Computed values

We ran r2SCAN + defect scattering theory on Cl on Ni's site in Ni5Al3 (Cmmm) (the 2a Ni site, with the a axis shorter than b) (remark: not checked against measurements) and found that its direction-averaged residual resistivity per atomic percent in the dilute limit is 42.2 μΩ cm per at.%, its Δρ_0,a/c in the dilute limit is 34.8 μΩ cm per at.%, its b-axis residual resistivity per atomic percent in the dilute limit is 54.0 μΩ cm per at.% and its dilute-limit defect resistivity per at.% for current along c is 37.7 μΩ cm per at.%.

When aqueous peracetic acid oxidation of the Si-Ge bond in a Si(OSiH3)(GeH3)2-GeH3 cluster representing SiGe with a native oxide layer (3 additional explicit water molecules, 1 M etchant, single-step oxidation) is calculated with ωB97M-V/SMD//B3LYP-D4 (remark: this method missed its lab check), the electronic energy of the reactant complex relative to the isolated reactants is -39.5 kJ mol⁻¹, the electronic energy of the transition state relative to the separated reactants (Si-O forms, Ge-O forms, Si-Ge breaks, O-O breaks and H transfer) is 37.5 kJ/mol and the ΔE_elec of the product complex vs. separated reactants is -498.2 kJ mol⁻¹.

When atomic N adlayer on Si-terminated C54-TiSi2(111) (in-plane cell area 1.36 nm²) is calculated with r2SCAN+rVV10//rev-vdW-DF2 (remark: not checked against measurements), the ΔE_f per adsorbate at 0.7 nm^-2 vs. N2(g), mean is -1.25 eV, the ΔE_f per adsorbate at 2.2 nm^-2 vs. N2(g), mean is -1.36 eV and the ΔE_f per adsorbate at 4.4 nm^-2 vs. N2(g), mean is -1.39 eV.

When interstitial F in a non-crystalline In-Ga-Zn mixed oxide (In:Ga:Zn = 1:3:6 by moles of metal) (charge -1, as a fluoride ion, with F bonded to Zn at 2.07 Å, Ga at 2.17 Å, In at 2.26 Å, Zn at 2.27 Å) is calculated with r²SCAN (remark: a learned potential made the glass), the highest harmonic vibrational frequency of the defect atoms (host fixed) is 358 cm⁻¹ and the Bader charge on that F atom is -0.81 e.

When the gas-phase reaction W(C6H6)2 → W(cyclo[CCHCHCHCHCH])(C6H6) + H is calculated with a collision-limit estimate on ωB97M-V//PBE0-D3(BJ) with Lindemann falloff (remark: not checked against measurements), the upper bound on the rate constant as log10(k/s⁻¹), 300 °C, 100 Pa N2 is -18.5.

We ran LC-ωPBE-D3(BJ)/SMD//B3LYP-D4 with no outer waters on the aqueous conversion of [RuO(OH)4] (distorted square pyramidal, singlet) to [RuO2(OH)2(H2O)] (trigonal bipyramidal, triplet) (equation balanced using liquid H2O) (remark: not checked against measurements) and found that its standard Gibbs free energy change at 25 °C is 19.2 kJ mol⁻¹.

We ran r²SCAN on a normal Si-Si bond close to the Si(001)/SiO2 interface in model 3 (1.6 Å into the Si from interface 1, total charge 0, reaction: Si-Si + H2 → Si-H + H-Si) (remark: one path at one site in one model; not checked against measurements) and found that its energy of the transition state relative to the final state is 1.61 eV.

When rutile-phase TiO2 with 1 substitutional Zr on the Ti sublattice per 16-formula-unit supercell (stress-free, space group Fmmm, the ideal rutile cell's axes a ≤ b) is calculated with LDA (remark: the same calculation in r2SCAN+rVV10 missed its lab check; functionals disagree on whether it's polar; undoped rutile TiO2 comes out much too soft), the ω_soft (E ∥ a) is 52 cm⁻¹, the frequency of the b-polarised soft phonon is 52 cm⁻¹, the polar soft-mode frequency ω_SM along c is 53 cm⁻¹, the fractional soft-mode contribution to ε_ion along a is 0.19, the fraction of the b-axis ionic permittivity due to the soft mode is 0.19 and the Δε_soft/ε_ion along c is 0.56.

We ran PBEsol on rescaled r2SCAN geometries on the Si-C pair (Si on Cu's site and interstitial C) in copper (Fm-3m, #225) (108-site cell, d_pair = 3.29 Å, 3 host neighbors in common, CN(C–Cu) = 6) (remark: not checked against measurements) and found that its E_b (positive if bound) is -0.121 eV.

We ran PBEsol on randomly placed Al atoms on Ir sites in Al1 Ir1 (Pm-3m, #221) (concentration 6% on the iridium sublattice, 2.8 per 100 sites overall) and found that its root mean square deviation (RMSD) of atomic positions from the lattice sites is 0.04 Å and its largest principal strain against the perfect crystal at equal volume (in any cell, uncertain by up to 2 points) is 0.3 %.

When migration of the Cr interstitial in monoclinic hafnia (P21/c, #14) (path: the lowest for long-range travel along one line, charge +3) is calculated with r²SCAN (remark: a rival form or path lies close; the supercell may bias an open shell's anisotropy; not checked against measurements), the migration energy E_m at ΔV/V_0 = -1.5% (hydrostatic) is 2.750 eV, the migration energy E_m at ΔV/V_0 = +1.5% (hydrostatic) is 2.444 eV, the hopping barrier for (001) biaxial strain of -2% is 2.940 eV, the hopping barrier for (001) biaxial strain of +2% is 2.222 eV, the diffusion barrier under uniaxial [100] loading, strain -1% is 2.639 eV and the diffusion barrier under uniaxial [100] loading, strain +1% is 2.551 eV.

When the decomposition of surface-bound HCOOH to surface-bound COOH and hydrogen adatom on Rh(211) is calculated with harmonic transition-state theory on RPBE//rev-vdW-DF2, the log₁₀ of the forward rate constant k_f (s⁻¹) at 200 °C is 10.6, the log₁₀ of the forward rate constant k_f (s⁻¹) at 300 °C is 10.9, the log₁₀ of the forward rate constant k_f (s⁻¹) at 400 °C is 11.1, the lg(k_rev/s⁻¹) at 300 °C, site-normalised, unit coverages is 6.2 and the log10 of the reaction probability per gas-surface collision at 300 °C is -2.3.

When the N_O defect in a-In-Zn-O (In/Zn = 5/1) (site: O, original bonds: O–Zn 1.86 Å, O–Zn 1.98 Å, O–In 2.04 Å) is calculated with r²SCAN (remark: a learned potential made the glass; not checked against measurements, and a related check on crystals missed; a single hole may be bound too weakly; one site in one model; in a larger cell the conduction band may take its electrons), the (-1/0) charge transition level below the CBM is -0.60 eV and the (-1/0) charge transition level above the VBM is 1.49 eV.

When cleavage on the (111) plane of silicon (Fd-3m, #227) (interlayer spacing 2.36 Å at the cleavage plane) is calculated with r²SCAN, the rigid-body separation energy E_sep at a crack opening of 0.15 Å is 0.103 J/m2, the rigid-body separation energy E_sep at a crack opening of 0.3 Å is 0.343 J/m2, the rigid-body separation energy E_sep at a crack opening of 0.45 Å is 0.649 J/m2, the rigid-body separation energy E_sep at a crack opening of 0.6 Å is 0.979 J/m2, the rigid-body separation energy E_sep at a crack opening of 0.8 Å is 1.418 J/m2 and the rigid-body separation energy E_sep at a crack opening of 1.05 Å is 1.925 J/m2.

When the aqueous conversion of [SiO(C2H5O2)(OH)2]⁻ (tetrahedral, singlet, ligand bound by 1 alcohol O, protonated at alcohol O) to [Si(C2H4O2)(OH)3]⁻ (trigonal bipyramidal, singlet, ligand bound by 2 alcohol O) (balanced by liquid water; ligand, in any protonation state: ethylene glycol) is calculated with PBE0-D3(BJ)/SMD//B3LYP-D4 with no outer waters (remark: not checked against measurements), the standard Gibbs free energy change at 25 °C is 3.3 kJ mol⁻¹.

When a free-standing (010) film of 6 cation layers cut from polar orthorhombic (Pca21) ZrO2 (polar axis c, with 1 × (O added as a peroxide) on each face per 27 Å² cell) is calculated with r2SCAN+rVV10 (remark: not checked against measurements), the normalised mid-film polar displacement δ/δ_bulk along the bulk displacement direction is 87 %, the magnitude of the in-plane relative cation–anion displacement in the middle of the slab is 0.258 Å and the magnitude of the out-of-plane cation–anion polar displacement at the film center is 0.000 Å.

We ran LAK on r2SCAN geometries on a Ga atom (bonded to 4 O; 2.54 Å from the defect) at interstitial H (charge +1; as a hydroxyl; nearest metals Ga at 2.5 Å, Ga at 2.5 Å, In at 2.6 Å, Ga at 2.7 Å and In at 3.1 Å) in amorphous In-Ga-Zn oxide (In:Ga:Zn = 2:2:1) (remark: such values missed their lab check; a learned potential made the glass) and found that its nuclear quadrupole coupling constant C_Q of ⁷¹Ga is -11.7 MHz.

When a loss peak (mostly the symmetric C-H stretch of CH3 bonded to N) in the infrared difference spectrum (after less before, reacting groups only, field normal to the surface, 20 cm-1 line width) of the step O-H* + O-SiMe2(NMe2)* → (O)2SiMe2* + HNMe2 (earlier: SiMe2(NMe2)2 binds at O-H and loses NMe2 as HNMe2) on a-SiO2 terminated by OH at an areal density of 4.1 nm⁻² (in-plane cell area of 1.5 nm²) is calculated with r2SCAN+rVV10 (remark: such values missed their lab check in r2SCAN+rVV10; one small patch, and a learned potential made the glass; the product may have lower forms), the harmonic wavenumber is 2962 cm⁻¹.

When the band of the in-plane vibration of H bonded to three W (the lower in wavenumber of 2 such; 2 modes per cell) at the reacting site after the step H2 → H* + H* (H2 dissociates at a bond to H) on clean W(110) surface (in-plane cell area of 1.1 nm²) is calculated with rev-vdW-DF2 (remark: such values missed their lab check in r2SCAN+rVV10; the product may have lower forms), the intensity-weighted ⟨ν̃_harm⟩ is 734 cm⁻¹.

We ran HSE06 on r2SCAN+rVV10 geometries on a 5-layer stack of WSe2 in AbA BcB CaC AbA BaB stacking (atomic planes listed from the bottom, A/B/C for anions and a/b/c for cations) (remark: not checked against measurements) and found that its ⟨φ⟩_2 − ⟨φ⟩_1 (layer averages of the electrostatic potential at the atoms, numbered from the lowest layer) is -37.2 mV, its ⟨φ⟩_3 − ⟨φ⟩_2 (layer averages of the electrostatic potential at the atoms, numbered from the lowest layer) is -45.8 mV, its ⟨φ⟩_4 − ⟨φ⟩_3 (layer averages of the electrostatic potential at the atoms, numbered from the lowest layer) is -45.7 mV and its ⟨φ⟩_5 − ⟨φ⟩_4 (layer averages of the electrostatic potential at the atoms, numbered from the lowest layer) is -8.2 mV.

When a free-standing 0.19 nm thick (100) film of Al1 Mo3 (Pm-3n, #223) (1 atomic layer, both faces Al/Mo-terminated, 300 K, current along the less conductive in-plane <100> axis) is calculated with r²SCAN (remark: not checked against measurements; magnetic here, unlike the bulk, perhaps spuriously; functionals differ widely on its moments), the ballistic conductance per unit width is 1.67 G₀/nm, the ballistic conductance per unit area is 0.695 ×10¹⁵ S/m², the ballistic conductance per unit area relative to bulk is 1.21, the conductivity relative to bulk at the same constant relaxation time is 1.10 and the fraction of the ballistic conductance carried by the more conductive spin channel is 50 %.

When N on O's site in amorphous In-Ga-Zn oxide (In:Ga:Zn = 2:3:1) (at an O site originally bonded to Ga at 1.86 Å, Ga at 2.06 Å, In at 2.20 Å, In at 2.23 Å, Fermi level at the conduction band minimum, against ½N2 and ½O2) is calculated with r²SCAN (remark: a learned potential made the glass; not checked against measurements, and a related check on crystals missed; one site in one model), the E_f (q = +1) is 5.49 eV and the E_f (q = -1) is 3.54 eV.

We ran rev-vdW-DF2 on silicon replacing one cobalt atom 4.3 Å beneath the CoSi(100) surface terminated by cobalt and silicon and found that its z(Si) − z(top atoms of clean surface) is -4.31 Å, its Si displacement from the ideal lattice site is 0.04 Å, its interatomic distance between Si and the closest other Si is 2.46 Å, its shortest Si–Co distance is 2.50 Å, its q_Bader(Si) is 0.22 e and its largest host-lattice atomic displacement u_max is 0.21 Å.

We ran r2SCAN+rVV10 on Ruddlesden-Popper Sr2TiO4 with 2 Al for Ti and 1 O vacancy in 4 formula units (lowest arrangement found, stress-free, space group Cmmm) (remark: not checked against measurements) and found that its Al-site ECoN is 4.8, its maximum aluminum offset with respect to its site in the ideal structure is 0.17 Å, its average Ti–ligand bond length is 1.944 Å, its shortest Ti bond length is 1.911 Å, its Ti-site ECoN is 6 and its maximum titanium offset with respect to its site in the ideal structure is 0.02 Å.

When zinc-doped Hf0.5Zr0.5O2 in the polar Pca2_1 phase, Zn on 9.38% of cation sites with compensating V_O on 4.69% of O sites (0 GPa, Zr15Hf14Zn3O61 quasirandom supercell, single configuration, single domain, 1-axis on the long axis, 3-axis on the polarization vector as defined from cubic fluorite) is calculated with HSE06 (remark: not checked against measurements; linear only in small strains), the piezoelectric strain constant d33 is -1.2 pm/V, the piezoelectric strain constant d31 is 0.2 pm/V, the piezoelectric strain constant d32 is -2.6 pm/V, the piezoelectric strain constant d15 is 2.3 pm/V, the piezoelectric strain constant d24 is 10.0 pm/V and the d33,f piezo coefficient of a clamped thin film (c-axis direction) is -1.94 pm/V.

When Mg on Ta's site at the 1/2⟨111⟩ screw dislocation in tantalum (Im-3m, #229) (dislocation with b = 1/2⟨111⟩ lying along ⟨111⟩, defect–image distance 8.5 Å along the line) is calculated with PBEsol, the Mg nearest-neighbour distance at the dislocation core is 2.82 Å, the Löwdin charge on Mg at the dislocation core is 1.20 e, the distance of the lowest-energy site from the dislocation core centre is 3.0 Å and the excess Voronoi volume of the lowest-energy site, evaluated in the undecorated dislocation core is 0.6 %.

We ran HSE06 on r2SCAN+rVV10 geometries on Ba-doped tetragonal (P42/nmc) Hf0.5Zr0.5O2 with Ba on 3.12% of cation sites and compensating vacancies on 1.56% of O sites (in-plane cell vectors of the polar phase's (001) plane scaled by -1% biaxial strain, own orientation of lowest energy, one special quasi-random Zr16Hf15BaO63 cell) (remark: not checked against measurements; the tetragonal cell is distorted, and is tetragonal only on average) and found that its theoretical E_g (counting any defect levels) is 5.55 eV.

When an O atom (bonded to 2 In and 2 Zn; 2.77 Å from the defect) at an O vacancy holding two H (charge +2; as one H on metal and a hydroxyl; the missing O was bonded to 2 In and 2 Zn; nearest metals Zn at 1.8 Å, Zn at 2.3 Å, In at 2.5 Å, In at 2.6 Å and Zn at 2.8 Å) in a-In-Zn-O (cation ratio In:Zn = 1:3) is calculated with LAK on r2SCAN geometries (remark: such values missed their lab check; a learned potential made the glass), the ¹⁷O NMR quadrupolar coupling parameter C_Q is 3.81 MHz.

When a B-for-Ga substitution adjacent to the N self-interstitial (B_{Ga}–N_{i}) in α-gallium nitride (lowest-energy configuration for each charge state) is calculated with r²SCAN (remark: not checked against measurements), the (-1/0) charge transition level above the VBM is 1.90 eV, the shift per unit pressure of the (0/-1) defect level measured from the valence band edge, E_T − E_V is 3 meV/GPa and the pressure coefficient of the (0/-1) transition level relative to the conduction band, as depth below the CBM is 33 meV/GPa.

We ran ωB97M-V/C-PCM//B3LYP-D4 on the aqueous cleavage of the Si-C bond of Si(OSiH3)2(OH)-CH3 (a cluster model of a low-k organosilicate) by OH⁻ (3 further explicit waters, etchant at 1 mol/L, associative path) (remark: this method missed its lab check; the change with temperature is unreliable) and found that its lg(k/s⁻¹) per bond from Eyring theory at 80 °C and c(etchant) = 1 mol/L is -7.0.

We ran a collision-limit estimate on CCSD(T)//PBE0-D3(BJ) on the gas-phase reaction TiCl3(NEt2) → TiCl2(NEt2) + Cl (remark: not checked against measurements) and found that its log10 of an upper bound on the high-pressure rate constant in s⁻¹ at 200 °C is -28.1, its log10 of an upper bound on the high-pressure rate constant in s⁻¹ at 300 °C is -20.3 and its log10 of an upper bound on the high-pressure rate constant in s⁻¹ at 400 °C is -14.7.

When the reaction Si2H4(g) + e⁻ → Si2H3⁺(g) + H⁻(g) + e⁻ (parent molecule: disilene) is calculated with PBE0-D3(BJ)//ωB97X-D3(BJ) (remark: not checked against measurements), the 0 K thermochemical limit for the reaction is 10.23 eV.